DFT-LDA predicts that β-zinc pyrovanadate (ε = -3.6% along [100], all other strain components zero) has a ΔE vs. the undeformed cell of 10.64 meV atom⁻¹ and an axial stress under uniaxial loading (tensile positive) of -8.745 GPa.
PET-MAD-S 1.6+D3(BJ) (machine-learned potential) predicts that HgZnS2 (Cm) (+1.6% biaxial strain in the (001) plane) has a ΔE vs. the undeformed cell of 2.632 meV atom⁻¹ and a mean in-plane stress σ_∥ (positive = tensile) of 1.177 GPa.
MACE-MPA-0 (machine-learned potential) gives Ni10Zn3Si3 (Amm2, #38) (+0.75% isotropic strain within the (010) plane) a ΔE vs. the undeformed cell of 0.459 meV atom⁻¹ and a mean in-plane stress σ_∥ (positive = tensile) of 0.854 GPa.
DFT (PBEsol) predicts that MgZnTe2 (P3m1) (+1.6% biaxial strain in the (0001) plane, other dimensions held) has a ΔE vs. the undeformed cell of 4.314 meV atom⁻¹ and a mean in-plane stress σ_∥ (positive = tensile) of 1.421 GPa.
CHGNet 0.3.0+D3(BJ) (machine-learned potential) predicts that Sn2GeSe6 (C2/m) (-1.2% biaxial strain in the (001) plane) has a ΔE vs. the undeformed cell of 0.630 meV atom⁻¹ and a mean in-plane stress σ_∥ (positive = tensile) of -0.404 GPa.
MACE-MPA-0 (machine-learned potential) predicts that ordered Si0.5Ge0.25Sn0.25 (P-4m2, #115) (-3% uniaxial strain parallel to [001]) has a ΔE vs. the undeformed cell of 4.366 meV atom⁻¹ and an axial stress under uniaxial loading (tensile positive) of -1.890 GPa.
MACE-MPA-0 (machine-learned potential) gives CoAg2Cu (P2/m) (-0.8% biaxial strain in the (010) plane) a ΔE vs. the undeformed cell of 1.197 meV atom⁻¹ and a mean in-plane stress σ_∥ (positive = tensile) of -1.612 GPa.
DFT-LDA gives MgZnO2 (R-3m) (-1% uniaxial strain along [0001]) a ΔE vs. the undeformed cell of 0.868 meV atom⁻¹ and an axial stress under uniaxial loading (tensile positive) of -2.971 GPa.
DFT-LDA predicts that MoSTe (Cm) (+4.5% uniaxial strain along [001]) has a ΔE vs. the undeformed cell of 17.41 meV atom⁻¹ and an axial stress under uniaxial loading (tensile positive) of 5.706 GPa.
r2SCAN+D3(BJ) predicts that β-tetraphosphorus pentasulfide (shear strain of +5.4% between the [100] and [010] directions) has a ΔE vs. the undeformed cell of 2.157 meV atom⁻¹ and a shearing stress of 0.553 GPa.
PET-OMat-S (machine-learned potential) predicts that ordered Ge0.25Si0.75 (R3m, #160) (+1% isotropic strain within the (0001) plane) has a ΔE vs. the undeformed cell of 2.501 meV atom⁻¹ and a mean in-plane stress σ_∥ (positive = tensile) of 1.857 GPa.
SevenNet-0 (machine-learned potential) predicts that a 2D form of gallium monotelluride (GaTe) (+0.75% uniaxial strain along the shortest lattice vector) has a ΔE vs. the undeformed cell of 0.311 meV atom⁻¹ and a σ_2D (uniaxial, tensile positive) of 0.353 N/m.
rigid-ion Morse (force field) predicts that orthorhombic barium titanium oxide (-2.4% isotropic strain within the (100) plane) (remark: doubtful) has a ΔE vs. the undeformed cell of 10.49 meV atom⁻¹ and a mean in-plane stress σ_∥ (positive = tensile) of -5.650 GPa.
DFT-LDA predicts that FeSi-type ruthenium monosilicide (P2_13, #198) (+1.5% biaxial strain in (001), no Poisson relaxation) has a ΔE vs. the undeformed cell of 9.062 meV atom⁻¹ and a mean in-plane stress σ_∥ (positive = tensile) of 7.251 GPa.
PET-OMat-S (machine-learned potential) gives CuAu-ordered Ga2AsSb (P-4m2) (+3% biaxial strain in the (001) plane, other dimensions held) a ΔE vs. the undeformed cell of 16.18 meV atom⁻¹ and a mean in-plane stress σ_∥ (positive = tensile) of 2.988 GPa.
DFT-LDA predicts that ordered Sn0.5Ge0.5Se2 (P2/m, #10) (+1% uniaxial strain parallel to [001]) has a ΔE vs. the undeformed cell of 0.709 meV atom⁻¹ and an axial stress under uniaxial loading (tensile positive) of 0.884 GPa.
DFT-LDA predicts that a sheet of MoTe2 (+1% biaxial strain in its plane) has a ΔE vs. the undeformed cell of 2.404 meV atom⁻¹ and an average in-plane stress (tensile positive) of 1.111 N/m.
PET-OMat-S (machine-learned potential) gives NiAg2Al3 (P4/mmm) (-1.5% biaxial strain in the (001) plane) a ΔE vs. the undeformed cell of 1.470 meV atom⁻¹ and a mean in-plane stress σ_∥ (positive = tensile) of -1.089 GPa.
r2SCAN meta-GGA gives WCrGe2Si2 (Amm2, #38) (+2% biaxial strain in (100), no Poisson relaxation) a ΔE vs. the undeformed cell of 16.14 meV atom⁻¹ and a mean in-plane stress σ_∥ (positive = tensile) of 9.036 GPa.
CHGNet 0.3.0+D3(BJ) (machine-learned potential) gives ordered Ba0.5Sr0.5HfO3 (P4/mmm, #123) (+0.8% uniaxial strain parallel to [100]) a ΔE vs. the undeformed cell of 0.781 meV atom⁻¹ and an axial stress under uniaxial loading (tensile positive) of 2.116 GPa.
DFT (PBEsol) gives beta-InGaO3 (+3% isotropic strain within the (010) plane) a ΔE vs. the undeformed cell of 16.57 meV atom⁻¹ and a mean in-plane stress σ_∥ (positive = tensile) of 7.270 GPa.
PET-OMAD-S+D3(BJ) (machine-learned potential) gives ordered Hf0.5Zr0.5Cl4 (P2, #3) (+1.5% isotropic strain within the (001) plane) a ΔE vs. the undeformed cell of 1.311 meV atom⁻¹ and a mean in-plane stress σ_∥ (positive = tensile) of 0.510 GPa.
PET-OMat-S+D3(BJ) (machine-learned potential) predicts that MgZn3O4 (P3m1) (+2% biaxial strain in the (0001) plane, other dimensions held) has a ΔE vs. the undeformed cell of 8.596 meV atom⁻¹ and a mean in-plane stress σ_∥ (positive = tensile) of 5.541 GPa.
SevenNet-l3i5 (machine-learned potential) predicts that Mg4SeTe3 (P3m1) (+1% biaxial strain in the (0001) plane, other dimensions held) has a ΔE vs. the undeformed cell of 1.592 meV atom⁻¹ and a mean in-plane stress σ_∥ (positive = tensile) of 0.767 GPa.
CHGNet 0.3.0 (machine-learned potential) gives ordered SnS0.2Se0.2Te0.6 (I4mm, #107) (+3% isotropic strain within the (110) plane) a ΔE vs. the undeformed cell of 3.327 meV atom⁻¹ and a mean in-plane stress σ_∥ (positive = tensile) of 0.412 GPa.
PET-OMat-S (machine-learned potential) predicts that PdNi6Al (P4/mmm, #123) (+0.8% isotropic strain within the (001) plane) has a ΔE vs. the undeformed cell of 0.886 meV atom⁻¹ and a mean in-plane stress σ_∥ (positive = tensile) of 1.491 GPa.
rigid-ion Morse (force field) predicts that ordered Sn0.5Si0.5O2 (P2, #3) (+1.6% biaxial strain in (100), no Poisson relaxation) has a ΔE vs. the undeformed cell of 1.861 meV atom⁻¹ and a mean in-plane stress σ_∥ (positive = tensile) of 1.231 GPa.
PET-OMat-S (machine-learned potential) predicts that W2Mo (Fmmm, #69) (-1.5% uniaxial strain parallel to [100]) has a ΔE vs. the undeformed cell of 4.402 meV atom⁻¹ and an axial stress under uniaxial loading (tensile positive) of -5.871 GPa.
EAM (force field) predicts that Fe2CoPt (Pmm2, #25) (+1.6% isotropic strain within the (001) plane) (remark: doubtful: it relaxed to a cell whose proportions differ from the given one's by over 8%) has a ΔE vs. the undeformed cell of 3.674 meV atom⁻¹ and a mean in-plane stress σ_∥ (positive = tensile) of 3.164 GPa.
DFT (PBE) gives ordered Hf0.25Zr0.75O2 (Pmm2, #25) (-1.6% isotropic strain within the (100) plane) a ΔE vs. the undeformed cell of 4.875 meV atom⁻¹ and a mean in-plane stress σ_∥ (positive = tensile) of -4.378 GPa.
SevenNet-l3i5 (machine-learned potential) predicts that Mn2FeCo (Pmmm) (+1.5% biaxial strain in the (001) plane) (remark: doubtful: it relaxed to a cell whose proportions differ from the given one's by over 8%) has a ΔE vs. the undeformed cell of 8.182 meV atom⁻¹ and a mean in-plane stress σ_∥ (positive = tensile) of 7.614 GPa.
DFT (PBE) predicts that MgZrOs2C4 (P4mm, #99) (+2% biaxial strain in (110), no Poisson relaxation) (remark: doubtful) has a ΔE vs. the undeformed cell of 12.79 meV atom⁻¹.